First-principles data

crystal & case & method & remark & result \\
\hline
SiHCl2 adsorbed on Ru/Si-terminated CsCl-type RuSi(110) & - & rev-vdW-DF2 & - & net charge of the adsorbed species by Bader analysis -0.02 e; adsorbate-induced work function change, one adsorbate per 0.97 nm² 0.33 eV; harmonic ν$_{max}$ of the adsorbate 1648 cm⁻¹ \\
RhOCp adsorbed on Rh(211) & - & rev-vdW-DF2 & a bond is so stretched that an adsorbate may be little more than its pieces & net charge of the adsorbed species by Bader analysis -0.69 e; adsorbate-induced work function change, one adsorbate per 1.07 nm² -0.53 eV; harmonic ν$_{max}$ of the adsorbate 3110 cm⁻¹ \\
IrCp(CO) adsorbed on Ir(211) & - & rev-vdW-DF2 & - & net charge of the adsorbed species by Bader analysis -0.15 e; adsorbate-induced work function change, one adsorbate per 1.09 nm² -0.78 eV; harmonic ν$_{max}$ of the adsorbate 3116 cm⁻¹ \\
dicobalt hexacarbonyl tert-butylacetylene adsorbed on AlN(0001), with NH2 on three in four of the top Al atoms and NH3 on the rest & coverage 1.00 per nm², intact & r²SCAN+rVV10 & the slab has an unscreened polarization field & net charge of the adsorbed species by Bader partitioning -0.06 e; vacuum energy level shift on adsorption 0.40 eV \\